r2SCAN run on N substituting for O near the a-SiO2/a-InGaZnO4 interface, site in the amorphous SiO2 film, 1.3 Å off interface 1, bonds to 2 silicon and 1 zinc (remark: one site in one model; one charge is only metastable; the same calculation in HSE06 missed its lab check) finished: ε(+1/0) − E_VBM, a-InGaZnO4 = -0.08 eV